Task: estimate the r²SCAN+D4 result for CuO [P42/mmc].
Answer: N(E) within ~0.2 eV of E<sub>F</sub> 0.552 states/eV per atom and mean Fermi speed 2.971 10⁵ m/s

Q: What does PBEsol give for CoNiCuGa<sub>2</sub> [P3m1, trigonal]?
A: The N(E) within ~0.2 eV of E<sub>F</sub> is 0.616 states/eV per atom, the arithmetic mean of the Voigt and Reuss shear moduli is 55.30 GPa, the Hill Young's modulus E<sub>H</sub> is 148.2 GPa, the c<sub>11</sub> is 244.3 GPa, the c<sub>12</sub> is 133.3 GPa and the c<sub>13</sub> is 82.97 GPa.

Q: What does PBEsol+SOC give for CoRh<sub>2</sub>Pt [I-4m2, tetragonal]?
A: The N(E) within ~0.2 eV of E<sub>F</sub> is 1.439 states/eV per atom, the maximum local spin moment is 1.811 μB and the highest atom-resolved orbital moment m<sub>L</sub> in absolute value is 0.100 μB.

Task: estimate the BEEF-vdW result for Ca<sub>3</sub>Ag [P-6m2, hexagonal] (on the lattice of Ca3Mg).
Answer: N(E) within ~0.2 eV of E<sub>F</sub> 0.894 states/eV per atom and mean Fermi speed 3.841 10⁵ m/s

Q: What does PBEsol give for Mg<sub>2</sub>ScSn [P4/mmm, tetragonal] (+2.4% biaxial strain in the (001) plane)?
A: The N(E) within ~0.2 eV of E<sub>F</sub> is 0.397 states/eV per atom, the mean Fermi speed is 6.141 10⁵ m/s, the strain energy is 10.39 meV/atom and the direction-averaged in-plane stress σ<sub>ip</sub> (positive for tension) is 3.092 GPa.

Q: What does PBEsol give for HfTiSi [P4/nmm, tetragonal] (+1.6% uniaxial strain along [110])?
A: The N(E) within ~0.2 eV of E<sub>F</sub> is 0.814 states/eV per atom, the strain energy is 2.832 meV/atom and the uniaxial stress σ (positive in tension) is 3.496 GPa.

Task: estimate the MS-PBEl result for Y<sub>2</sub>CuAl [Fm-3m, cubic].
Answer: N(E) within ~0.2 eV of E<sub>F</sub> 0.712 states/eV per atom and mean Fermi speed 3.084 10⁵ m/s

Task: estimate the r2SCAN result for TaMoSi<sub>3</sub>C<sub>5</sub> [R3m, rhombohedral].
Answer: N(E) within ~0.2 eV of E<sub>F</sub> 0.348 states/eV per atom

Task: estimate the LDA (VWN) result for ordered AlP<sub>0.5</sub>Sb<sub>0.5</sub> [C2/m, monoclinic] (on the lattice of Ga2PSb).
Answer: N(E) within ~0.2 eV of E<sub>F</sub> 0.375 states/eV per atom and mean Fermi speed 8.781 10⁵ m/s

Q: What does PBEsol give for Pd2CuSn [I4/mmm] (-3% biaxial strain in the (010) plane)?
A: The N(E) within ~0.2 eV of E<sub>F</sub> is 0.347 states/eV per atom, the mean Fermi speed is 8.800 10⁵ m/s and the direction-averaged in-plane stress σ<sub>ip</sub> (positive for tension) is -4.054 GPa.

Task: estimate the HSE06 result for TiCoPtGa [I-4m2] (at 4 GPa).
Answer: N(E) within ~0.2 eV of E<sub>F</sub> 0.086 states/eV per atom

Q: What does HSE06 give for LuYRu<sub>2</sub>Si<sub>2</sub> [P4mm, tetragonal]?
A: The N(E) within ~0.2 eV of E<sub>F</sub> is 0.457 states/eV per atom.

Task: estimate the PBEsol result for MoPd2 [Immm] (on the lattice of TiPd2).
Answer: N(E) within ~0.2 eV of E<sub>F</sub> 0.661 states/eV per atom, mean Fermi speed 3.996 10⁵ m/s, direction-averaged Drude plasma frequency 4.790 eV and ρ<sub>0λ</sub> averaged over transport directions 10.38 10⁻¹⁶ Ω m²

Q: What does r2SCAN give for Pd4Se [P-421c] (-3% biaxial strain in the (001) plane)?
A: The N(E) within ~0.2 eV of E<sub>F</sub> is 0.455 states/eV per atom, the strain energy is 11.24 meV/atom and the direction-averaged in-plane stress σ<sub>ip</sub> (positive for tension) is -3.472 GPa.

Task: estimate the r2SCAN result for V3Nb3Ir2 [R32] (remark: doubtful: the average over energy may be far from the value at the Fermi level itself, and can even change the other way).
Answer: N(E) within ~0.2 eV of E<sub>F</sub> 0.603 states/eV per atom

Q: What does LDA+SOC give for NiRh<sub>2</sub> [Immm, orthorhombic]?
A: The N(E) within ~0.2 eV of E<sub>F</sub> is 1.722 states/eV per atom.

Task: estimate the TASK result for BaSbAs [P3m1].
Answer: N(E) within ~0.2 eV of E<sub>F</sub> 0.183 states/eV per atom

Q: What does HSEsol give for HfZr<sub>2</sub>Se<sub>3</sub>Te<sub>3</sub> [P3m1, trigonal] (at 3 GPa)?
A: The N(E) within ~0.2 eV of E<sub>F</sub> is 0.157 states/eV per atom.

Task: estimate the LAK result for TiRu<sub>5</sub> [P-62m, hexagonal].
Answer: N(E) within ~0.2 eV of E<sub>F</sub> 1.272 states/eV per atom

Task: estimate the mBEEF result for Ti<sub>4</sub>N<sub>2</sub>AsSb [P-6m2, hexagonal].
Answer: N(E) within ~0.2 eV of E<sub>F</sub> 0.518 states/eV per atom

Task: estimate the HSE06 result for Heusler TiNi<sub>2</sub>Al.
Answer: N(E) within ~0.2 eV of E<sub>F</sub> 0.579 states/eV per atom and mean Fermi speed 4.478 10⁵ m/s

Task: estimate the HSEsol result for cubic Laves phase NbCr<sub>2</sub>.
Answer: N(E) within ~0.2 eV of E<sub>F</sub> 0.601 states/eV per atom

Task: estimate the r2SCAN result for HfInZn [P4/nmm, tetragonal].
Answer: N(E) within ~0.2 eV of E<sub>F</sub> 0.499 states/eV per atom, direction-averaged Drude plasma frequency 4.455 eV, intraband plasma frequency ω<sub>p</sub> (E ∥ ab) 4.764 eV, ω<sub>p</sub> ∥ c 3.763 eV, ρ<sub>0λ</sub> averaged over transport directions 15.68 10⁻¹⁶ Ω m² and basal-plane resistivity scaling figure of merit (ρ<sub>0λ</sub>) 14.06 10⁻¹⁶ Ω m²

Q: What does PBEsol give for BaLa<sub>2</sub>Se<sub>3</sub> [P-3m1, trigonal]?
A: The N(E) within ~0.2 eV of E<sub>F</sub> is 0.465 states/eV per atom.